TASK gives an O dangling bond (backed by one Si) near the interface of SiO2 on the polar faces of 4H-SiC (3.3 Å into the amorphous SiO2 from interface 1, the Si face, (0001), of 4H-SiC against SiO2) (remark: one site in one model; shallow levels aren't counted) a trap charge state in equilibrium with EF at Ev of 4H-SiC of 0.00 e and a stable charge q for a Fermi energy at the 4H-SiC conduction-band edge of -1 e.